Computed values

PBEsol run on Au₂ZrCl₆ (P3̄m1) finished: maximum phonon frequency at Γ (simulation cell) = 354.6 cm-1
r2SCAN+D4 run on MgK2ZnH2F4 (I4/mmm) finished: average ε_∞ = 2.409, directionally averaged long-wavelength refractive index = 1.552, Δn (n_e − n_o) = 0.056
HISS run on In₂TiCl₆ (C2/m) finished: computed band-gap energy = 2.22 eV
PBEsol run on Hf₄NbVC₆ (C2/m) finished: Debye temperature Θ_D from the average sound velocity = 614.2 K
PBEsol run on Al₃AsSb₂ (I4̄m2) (remark: doubtful) finished: average ε_∞ = 11.62, directionally averaged long-wavelength refractive index = 3.410
HSE06 run on CaBi₂O₆ (P3̄1m), ε_biax = +0.5% in the (0001) plane finished: wavenumber of the lowest-lying optical phonon at the Brillouin zone centre (negative if imaginary) = 80.39 cm-1
HSE06+D3(BJ) run on Bi3SbSe6 (R3m) finished: computed band-gap energy = 0.42 eV
PBEsol run on Au₄AgIn (C2/m), uniaxial [001] strain of +0.8% finished: density of electronic states g(E) within roughly 0.2 eV on either side of the Fermi level = 0.323 states/eV per atom, strain-induced change in total energy = 0.101 meV per atom, σ (uniaxial, tension positive) = 0.143 GPa
r²SCAN run on Zr₂AlC MAX phase finished: density of electronic states g(E) within roughly 0.2 eV on either side of the Fermi level = 0.296 states/eV per atom
r²SCAN run on LiNbO3-type ZnSnO₃ (R3c) finished: V/N = 11.2 Å^3/atom
r²SCAN run on Nb₄V₂C₃ (P31m) finished: V/N = 13.1 Å^3/atom
PBEsol run on BeCdSi₂As₄ (I4̄) finished: bulk modulus = 74 GPa
PBEsol run on SrPdF₆ (R3̄) finished: elastic constant C33 = 35.49 GPa, elastic constant C44 = 20.85 GPa, Poisson's ratio (Voigt–Reuss–Hill average) = 0.163, longitudinal sound velocity v_l (polycrystalline) = 2.447 km s⁻¹, polycrystalline shear wave velocity = 1.553 km s⁻¹, Debye temperature Θ_D from the average sound velocity = 202.8 K
PET-OMat-S (machine-learned potential) run on Hf₂Co₄AgAu (I4/mmm) finished: Voigt–Reuss–Hill shear modulus = 86.93 GPa, Hill Young's modulus E_H = 222.0 GPa, maximum phonon frequency at Γ (simulation cell) = 234.8 cm-1, energy relative to the composition-weighted average of HfCo₂Au and HfCo₂Ag in their P4/mmm forms = -3.029 meV per atom, Poisson's ratio (Voigt–Reuss–Hill average) = 0.277, longitudinal sound velocity v_l (polycrystalline) = 4.662 km s⁻¹
PET-OMat-S (machine-learned potential) run on LuZr₄ (I4/m) finished: wavenumber of the lowest-lying optical phonon at the Brillouin zone centre (negative if imaginary) = 90.41 cm-1
AM05 run on L12 Ni₃Si finished: density of electronic states g(E) within roughly 0.2 eV on either side of the Fermi level = 0.550 states/eV per atom, average v_F = 1.495 10⁵ m/s